Calculated properties

At the r2SCAN+rVV10 level, a surface Ru atom (bonded to H and 9 Ru; level with the adsorbate-free surface's top heavy atom; one of 7 alike) beside the adsorbed product of the step SiH2* → SiH* + H* (earlier: SiH4 dissociates at its bond to H, then the fragment gives H to the face) on bare Ru(0001) slab (0.99 nm⁻² coverage) (remark: one H had left the Si atom beforehand, which the equation doesn't show; the product may have lower forms) shows an internuclear distance of the ruthenium-hydrogen bond of 1.91 Å, a min. Ru-Ru bond distance of 2.58 Å and a largest bonded Ru–Ru distance of 2.71 Å.